Computed values

crystal	symmetry	theory	result
hexagonal Fe1 Ga3 Ge2 Hf3	P-62m	r2SCAN	Hf 5d projected DOS at the Fermi level (states/eV per Hf atom) 0.77; Fe 3d projected DOS at the Fermi level (states/eV per Fe atom) 0.95; Ga 4s projected DOS at the Fermi level (states/eV per Ga atom) 0.031; Ga 4p projected DOS at the Fermi level (states/eV per Ga atom) 0.15; Ge 4s projected DOS at the Fermi level (states/eV per Ge atom) 0.016; Ge 4p projected DOS at the Fermi level (states/eV per Ge atom) 0.12
monoclinic Ba1 Ge1 Te2	C2/c	r2SCAN+rVV10	density of states effective mass for electrons 1.2 mₑ; 300 K effective density of conduction-band states N<sub>C</sub> 3.2e+19 cm^-3; energy of the next conduction band above the lowest one 0.00 eV; valence-band hole effective mass 0.46 mₑ; m<sub>h</sub>* (DOS) 1.7 mₑ; effective valence band density of states (300 K) 5.5e+19 cm^-3